Computed values

formula; case; functional; remark; result
SiO adsorbed on Ru(10-15); -; RPBE//rev-vdW-DF2; the same calculation in rev-vdW-DF2 missed its lab check; "E_ads (negative if bound) -3.49 eV; formation energy w.r.t. H2O(g) + SiH4(g) + H2(g) -2.14 eV"
NH3 adsorbed on the hydroxylated monoclinic ZrO2 (-111) surface (4.5 bridging OH/nm²); intact molecule, surface coverage 0.75 nm^-2; rev-vdW-DF2//r2SCAN+rVV10; "not checked against measurements; a bond of the surface opens"; adsorption energy E_ads (negative = exothermic) -1.18 eV
BCl3/hydroxylated m-HfO2(-111), OH density 2.3 nm⁻² terminal and 2.3 nm⁻² bridging; intact molecule, surface coverage 0.76 nm^-2; RPA+rSE@PBEsol//r2SCAN+rVV10; "not checked against measurements; a bond of the surface opens"; adsorption energy E_ads (negative = exothermic) -2.27 eV
Hacac adsorbed on Al-terminated θ-CuAl2(001); Hacac: acetylacetone (enol); r2SCAN+rVV10//rev-vdW-DF2; the same calculation in rev-vdW-DF2 missed its lab check; "E_ads (negative if bound) -2.10 eV; formation energy w.r.t. CH4(g) + H2O(g) + H2(g) 3.92 eV"
SiMe2(NMe2)2 adsorbed on bare Rh(111); intact molecule, surface coverage 1.01 nm^-2; vdW-DF2; the same calculation in r2SCAN+rVV10 missed its lab check; adsorption energy E_ads (negative = exothermic) -0.99 eV
CH2NH adsorbed on Ru/Si-terminated CsCl-type RuSi(110); -; optB88-vdW//rev-vdW-DF2; the same calculation in rev-vdW-DF2 missed its lab check; "E_ads (negative if bound) -1.19 eV; formation energy w.r.t. CH4(g) + NH3(g) + H2(g) 1.16 eV"
SiH4 adsorbed on the Si-terminated TiSi(210) surface (b < c < a); -; r2SCAN+rVV10//rev-vdW-DF2; the same calculation in rev-vdW-DF2 missed its lab check; E_ads (negative if bound) -1.20 eV
Hf(NEtMe)4 adsorbed on Si(111), with one H on each top Si atom; coverage 0.65 per nm², intact; rev-vdW-DF2//r2SCAN+rVV10; not checked against measurements; adsorption energy E_ads (negative = exothermic) -0.63 eV
SiH4 adsorbed on W(110); -; RPBE//rev-vdW-DF2; the same calculation in rev-vdW-DF2 missed its lab check; E_ads (negative if bound) -2.10 eV
HexSH adsorbed on amorphous Al2O3 with 7.2 OH per nm²; intact molecule, surface coverage 0.45 nm^-2; rev-vdW-DF2//r2SCAN+rVV10; "not checked against measurements; one small patch, and a learned potential made the glass; the surface is metastable, as it has a lower form"; adsorption energy E_ads (negative = exothermic) -0.97 eV
BH2Cl on Mo(321); -; optB88-vdW//rev-vdW-DF2; "the same calculation in rev-vdW-DF2 missed its lab check; some starts fell apart, so it may be short-lived"; "E_ads (negative if bound) -2.54 eV; formation energy w.r.t. BH3(g) + HCl(g) + H2(g) -3.49 eV"
trisilylamine adsorbed on bare CoSi2(111), ending in a Si-Co-Si trilayer; intact molecule, surface coverage 0.91 nm^-2; r2SCAN+rVV10; "not checked against measurements; at best metastable, as a reacted form is lower in r2SCAN+rVV10"; adsorption energy E_ads (negative = exothermic) -0.60 eV
SiF2 adsorbate on the Co/Si-terminated CoSi(100) facet; -; optB88-vdW//rev-vdW-DF2; the same calculation in rev-vdW-DF2 missed its lab check; "E_ads (negative if bound) -2.11 eV; formation energy w.r.t. HF(g) + SiH4(g) + H2(g) -3.30 eV"
HCHO/Ge(100) adsorption system, bare p(2×2) substrate with buckled dimers; intact molecule, surface coverage 0.78 nm^-2; rev-vdW-DF2//r2SCAN+rVV10; the same calculation in r2SCAN+rVV10 missed its lab check; adsorption energy E_ads (negative = exothermic) -1.04 eV
adsorbed MoOBr2 on Si-terminated Mo3Si(110); -; r2SCAN+rVV10//rev-vdW-DF2; the same calculation in rev-vdW-DF2 missed its lab check; "E_ads (negative if bound) -4.12 eV; formation energy (reference phases: Mo(s), HBr(g), H2O(g), H2(g)) -3.33 eV"
surface species AlH2(pentane-2,4-dionato) on aluminum/rhodium-terminated RhAl(110); acac: acetylacetonate; optB88-vdW//rev-vdW-DF2; the same calculation in rev-vdW-DF2 missed its lab check; "E_ads (negative if bound) -3.07 eV; formation energy (reference phases: Al(s), CH4(g), H2O(g), H2(g)) 0.82 eV"
H2(ads) on O-precovered Ir(111) with an O areal density of 5.8 × 10^14 cm⁻²; A = 1.03 nm²; rev-vdW-DF2; "this method missed its lab check on clean surfaces; a stray imaginary mode, so a lower structure may lie near; an adsorbed state may be short-lived; only a state on top of the layer, and a chemisorbed one may have been missed"; E_ads (negative if bound) 0.04 eV
H2 on clean Si0.5Ge0.5(100), p(2×2) reconstruction with asymmetric (buckled) dimers; intact molecule, surface coverage 0.82 nm^-2; r2SCAN+rVV10; "this method missed its lab check; one random arrangement of the alloy"; adsorption energy E_ads (negative = exothermic) -0.06 eV
Si2H6 adsorbed on TiN(111) with a full monolayer of O at the next N lattice sites and 1/3 ML H bonded to the O; intact molecule, surface coverage 1.08 nm^-2; vdW-DF2; "not checked against measurements; an idealized termination"; adsorption energy E_ads (negative = exothermic) -0.43 eV
AlMe2Cl adsorbed on diamond(100)-(2×1), with one H on each dimer atom; intact molecule, surface coverage 0.99 nm^-2; rev-vdW-DF2//r2SCAN+rVV10; "not checked against measurements; counts from the monomer, though the vapour can be largely dimers"; adsorption energy E_ads (negative = exothermic) -0.40 eV
cyclo[CH2CH2CH2CH2CH2] adsorbed on Si-terminated C49-TiSi2(021) (axes a < c < b); -; optB88-vdW//rev-vdW-DF2; the same calculation in rev-vdW-DF2 missed its lab check; "E_ads (negative if bound) -0.48 eV; E_f (vs. CH4(g), H2(g)) 3.00 eV"
C2H4 on Co(0001); -; rev-vdW-DF2; this method missed its lab check; "E_ads (negative if bound) -1.15 eV; E_f (vs. CH4(g), H2(g)) 1.20 eV"
HNMe2 adsorbed on bare bixbyite In2O3(111); intact molecule, surface coverage 0.56 nm^-2; RPBE-D3//r2SCAN+rVV10; -; adsorption energy E_ads (negative = exothermic) -1.13 eV
NO on clean InP(110); intact molecule, surface coverage 0.68 nm^-2; ωB97M-V//r2SCAN+rVV10; "the same calculation in r2SCAN+rVV10 missed its lab check; a bond of the surface opens"; adsorption energy E_ads (negative = exothermic) -0.19 eV
RuF3 adsorbed on Al-terminated RuAl(100) precovered with 9.3 Al per nm²; 1.07 nm² cell; rev-vdW-DF2; "this method missed its lab check on clean surfaces; a bond is so stretched that an adsorbate may be little more than its pieces; an adsorbed state may be short-lived"; E_ads (negative if bound) -7.46 eV
N2H4 on Pt(111); -; RPBE//rev-vdW-DF2; the same calculation in rev-vdW-DF2 missed its lab check; "E_ads (negative if bound) -0.76 eV; E_f (vs. NH3(g), H2(g)) 1.25 eV"
atomic Cl adsorbed on AlN(10-10), with one NH2 on each top Al and one H on each top N; coverage 1.08 per nm²; HSE06-D3//r2SCAN+rVV10; not checked against measurements; "adsorption energy E_ads (negative = exothermic) -1.50 eV; E(adsorbate/surface) − E(surface) − ½E(Cl2) -0.19 eV"
Si-terminated MoSi2(10-11) slab (hexagonal bulk structure) with SiClF3 adsorbed; -; rev-vdW-DF2; this method missed its lab check; "E_ads (negative if bound) -0.28 eV; formation energy relative to HF(g), SiH4(g), HCl(g) and H2(g) -4.92 eV"
Si(OEt)4 adsorbed on β-Si3N4(0001) with 6.0 F and 6.0 NH per nm²; intact molecule, surface coverage 0.67 nm^-2; rev-vdW-DF2//r2SCAN+rVV10; not checked against measurements; adsorption energy E_ads (negative = exothermic) -0.71 eV
ZrCl4 adsorbed on a free monolayer of MoS2, with one top S in 16 missing; coverage 0.72 per nm², intact; HSE06-D3//r2SCAN+rVV10; not checked against measurements; adsorption energy E_ads (negative = exothermic) -0.89 eV
Hf(OtBu)4 adsorbed on hydroxylated anatase TiO2(001), with 4.7 terminal OH per nm²; coverage 0.39 per nm², intact; rev-vdW-DF2//r2SCAN+rVV10; "not checked against measurements; the real surface's reconstruction is left out; at best metastable, as a reacted form is lower in r2SCAN+rVV10"; adsorption energy E_ads (negative = exothermic) -1.17 eV
WCl3 adsorbed on the Si-terminated (112) surface of tetragonal WSi2; -; optB88-vdW//rev-vdW-DF2; the same calculation in rev-vdW-DF2 missed its lab check; "E_ads (negative if bound) -5.13 eV; energy of formation from W(s), HCl(g) and H2(g) -3.47 eV"